First-principles data

[r2SCAN meta-GGA] fluorinated monoclinic HfO2(-111), with 18.3 F per nm², recoil ejection of HfF from the surface, kick 25° from the outward normal at a random open azimuth to the group HfF as a whole, which has 3 Hf-O and 4 Hf-F bonds to the surface and whose Hf lies 1.78 Å below the highest atom, 1.31 nm² cell at 0 K: mean length of its Hf-O bonds to the surface (before the kick) = 2.10 Å, mean length of its Hf-F bonds to the surface (before the kick) = 2.28 Å, Hf-F bond length within the group (before the kick) = 1.88 Å, total Bader charge of the group (before the kick) = 2.09 e, Bader charge of the kicked Hf (before the kick) = 2.73 e, mean Bader charge of the F bonded to it (before the kick) = -0.74 e